Calculated properties

Compound, Space group, observed, Functional, Result
Mg2CdZnS4, I-42m, -, r²SCAN, density 3.276 g/cm³; mean distance to the nearest neighbour 2.396 Å; lattice constant a 5.670 Å; lattice constant c 11.18 Å; mean distance from S to its 4 nearest neighbours 2.446 Å
triclinic MgCdSi2SbAs3, P1, -, HSE06, density 4.447 g/cm³; mean distance to the nearest neighbour 2.456 Å; lattice constant a 5.988 Å; lattice constant b 6.068 Å; lattice constant c 6.938 Å; mean distance from As to its 4 nearest neighbours 2.511 Å
orthorhombic V2Al, Fmmm, -, r²SCAN, density 5.162 g/cm³; mean distance to the nearest neighbour 2.582 Å; lattice constant a 3.163 Å; lattice constant b 4.148 Å; lattice constant c 12.64 Å; mean distance from the V site to its 8 nearest neighbours 2.613 Å
CaMg2Se3, Immm, -, r²SCAN, density 4.023 g/cm³; mean distance to the nearest neighbour 2.742 Å; lattice constant a 3.959 Å; lattice constant b 5.700 Å; lattice constant c 11.91 Å; mean distance from the Se site to its 6 nearest neighbours 2.821 Å
orthorhombic TiCrRu5Ir, Amm2, -, r²SCAN, density 12.13 g/cm³; mean distance to the nearest neighbour 2.596 Å; lattice constant a 3.769 Å; lattice constant b 7.621 Å; lattice constant c 7.599 Å; mean distance from Ir to its 12 nearest neighbours 2.697 Å
hexagonal TiN, P-6m2, "TiN (face-centred cubic, Fm-3m): density = 5.4 g/cm³ (298 K)", r²SCAN, density 5.230 g/cm³; mean distance to the nearest neighbour 2.151 Å; lattice constant a 2.892 Å; lattice constant c 2.713 Å; shortest distance from Ti to another atom 2.151 Å
tetragonal Ti6Ru2CoNiCu2, I4mm, -, r²SCAN, density 7.287 g/cm³; mean distance to the nearest neighbour 2.606 Å; lattice constant a 4.303 Å; lattice constant c 18.07 Å; mean distance from Co to its 8 nearest neighbours 2.595 Å; mean distance from Ni to its 8 nearest neighbours 2.594 Å
cubic MnNb, Pm-3m, -, r²SCAN, density 8.639 g/cm³; mean distance to the nearest neighbour 2.643 Å; lattice constant a 3.052 Å; mean distance from the Mn site to its 8 nearest neighbours 2.643 Å